Computed values

Task: estimate the r2SCAN meta-GGA result for TiFeGe2 [Pbam].
Answer: shear modulus of elasticity 79 GPa and Young modulus 198 GPa

Q: What does r2SCAN meta-GGA give for Sc5HfSe8 [Immm]?
A: The shear modulus of elasticity is 45 GPa and the Young modulus is 111 GPa.

Q: What does r2SCAN meta-GGA give for Fe3B2 [P4/mbm]?
A: The shear modulus of elasticity is 159 GPa and the Young modulus is 389 GPa.

Task: estimate the r²SCAN+rVV10 result for Ge2NbMo2Te5 [I-42m].
Answer: shear modulus of elasticity 81 GPa and Young modulus 196 GPa

Q: What does r2SCAN meta-GGA give for Mn2Rh4GaBi2 [Cmcm]?
A: The shear modulus of elasticity is 34 GPa and the Young modulus is 88 GPa.

Q: What does r2SCAN meta-GGA give for FeVW6Se16 [Amm2]?
A: The shear modulus of elasticity is 23 GPa and the Young modulus is 57 GPa.

Task: estimate the r2SCAN meta-GGA result for Ca2MgAgCd2As4 [C2/m].
Answer: shear modulus of elasticity 28 GPa and Young modulus 72 GPa

Q: What does r2SCAN meta-GGA give for ZnAl [R-3m]?
A: The shear modulus of elasticity is 29 GPa and the Young modulus is 78 GPa.

Task: estimate the r²SCAN+rVV10 result for BaTh3RuS3 [P4/mmm].
Answer: shear modulus of elasticity 37 GPa and Young modulus 96 GPa

Q: What does r2SCAN meta-GGA give for GaNb5O12 [P-1]?
A: The shear modulus of elasticity is 96 GPa and the Young modulus is 253 GPa.

Q: What does r2SCAN meta-GGA give for Sc2ZrGa [P4/mmm]?
A: The shear modulus of elasticity is 50 GPa and the Young modulus is 122 GPa.

Q: What does r²SCAN+rVV10 give for Sn2GeI6 [Fddd]?
A: The shear modulus of elasticity is 7 GPa and the Young modulus is 19 GPa.

Task: estimate the r2SCAN meta-GGA result for Sr3Ru3O13 [P-1].
Answer: shear modulus of elasticity 25 GPa and Young modulus 66 GPa

Task: estimate the r2SCAN meta-GGA result for cubic perovskite BaNbO3 [Pm-3m].
Answer: shear modulus of elasticity 100 GPa and Young modulus 253 GPa

Q: What does r²SCAN+rVV10 give for Cd6Si2As5Cl5 [C2]?
A: The shear modulus of elasticity is 19 GPa and the Young modulus is 49 GPa.

Q: What does r2SCAN meta-GGA give for Mn2Ni4InGa [P4/mmm]?
A: The shear modulus of elasticity is 69 GPa and the Young modulus is 179 GPa.

Task: estimate the r2SCAN meta-GGA result for CsHf6Ta6Ge3C6Cl6 [P-62m].
Answer: shear modulus of elasticity 27 GPa and Young modulus 71 GPa

Q: What does r2SCAN meta-GGA give for LiZn2AlTe4 [I-42m]?
A: The shear modulus of elasticity is 20 GPa and the Young modulus is 51 GPa.

Task: estimate the r2SCAN meta-GGA result for Zr14N19 [Cmcm].
Answer: shear modulus of elasticity 113 GPa and Young modulus 291 GPa

Task: estimate the r2SCAN meta-GGA result for ScCo2Ge [Fm-3m].
Answer: shear modulus of elasticity 88 GPa and Young modulus 220 GPa

Task: estimate the DFT (PBEsol) result for La2Be30Si3 [P-6].
Answer: shear modulus of elasticity 109 GPa and Young modulus 245 GPa

Q: What does r²SCAN+rVV10 give for CaTb6PtI12 [R-3]?
A: The shear modulus of elasticity is 15 GPa and the Young modulus is 36 GPa.

Q: What does r2SCAN meta-GGA give for BaCaBe4N4 [P4/nbm]?
A: The shear modulus of elasticity is 69 GPa and the Young modulus is 172 GPa.

Q: What does r²SCAN+rVV10 give for NdAl3C3 [R3m]?
A: The shear modulus of elasticity is 119 GPa and the Young modulus is 285 GPa.